{"formula": "short-circuited TiN(111)/Pca2_1-Hf0.5Zr0.5O2(001)/TiN(111) heterostructure with each electrode terminated by its N plane", "case": "6 cation planes thick, ordered alloy, rock-salt TiN strained to fit the film, abrupt single-domain model, polarization counted from cubic fluorite, at the interface that the polarization points toward", "xc": "r²SCAN+rVV10", "remark": "not checked against measurements; an electrode reconstructed; the film reconstructed here", "surface density of contacts between the film's Zr and the electrode's N [per nm²]": 7.6, "shortest distance from a film zirconium atom to an electrode nitrogen atom [angstrom]": 2.28, "average Zr(film)–N(electrode) contact distance [angstrom]": 2.56, "surface density of contacts between the film's Zr and the electrode's Ti [per nm²]": 11.4, "shortest distance from a film zirconium atom to an electrode titanium atom [angstrom]": 3.13, "average Zr(film)–Ti(electrode) contact distance [angstrom]": 3.49}